Calculated properties

## BaCu2TeSe in Pnma
DD-RSH-CAM with spin-orbit coupling results
calculated DD-RSH-CAM direct–fundamental gap difference Eg,dir − Eg: 0.00 eV